KCaH₃ [Pnma]; r2SCAN meta-GGA; volume 18 Å³ per atom
LaSbSiO₆ [P6₃22]; r2SCAN meta-GGA; calculated band gap 4.7 eV
In₃AsSe₃ [Cm]; Boltzmann equation in r2SCAN+rVV10; share of the lattice thermal conductivity that is tunnelling between modes at 300 K by the Boltzmann equation in r2SCAN 2.99 %; ratio of the best direction's lattice thermal conductivity to the worst's at 300 K by the Boltzmann equation in r2SCAN 2.35; lattice thermal conductivity in its worst direction at 300 K by the Boltzmann equation in r2SCAN 1.47 W/(m K); mean width of the phonons, as a share of their frequency, at 300 K by the Boltzmann equation in r2SCAN 1.90 %; mean lattice thermal conductivity at 300 K by the Boltzmann equation in r2SCAN 2.32 W/(m K)
KNaHF [R3m]; r2SCAN meta-GGA; shear modulus 17 GPa; Young's modulus 43 GPa